HSE03 gives a 2D sheet of GeSb2Se2Te2 (R3m) (layer count 2) (remark: doubtful) a work function of 6.24 eV.